{"compound": "La₃BS₆", "space_group": "No. 36", "method": "DFT (r2SCAN)", "mean onsite force constant of the lanthanum atoms [N/m]": 122, "mean onsite force constant of the boron atoms [N/m]": 181, "mean onsite force constant of the sulfur atoms [N/m]": 116}
{"compound": "Sr₂Np₂O₇", "space_group": "No. 11", "method": "DFT (r2SCAN)", "mean onsite force constant of the strontium atoms [N/m]": 116, "mean onsite force constant of the neptunium atoms [N/m]": 497, "mean onsite force constant of the oxygen atoms [N/m]": 152}
{"compound": "ZnMnCr₄S₈", "space_group": "No. 216", "method": "DFT (r2SCAN)", "mean onsite force constant of the zinc atoms [N/m]": 97, "mean onsite force constant of the manganese atoms [N/m]": 126, "mean onsite force constant of the chromium atoms [N/m]": 197, "mean onsite force constant of the sulfur atoms [N/m]": 154}
{"compound": "Ba3ZnSb2O9", "space_group": "P-3m1", "method": "DFT (r2SCAN)", "mean onsite force constant of the barium atoms [N/m]": 121, "mean onsite force constant of the zinc atoms [N/m]": 104, "mean onsite force constant of the antimony atoms [N/m]": 532, "mean onsite force constant of the oxygen atoms [N/m]": 164}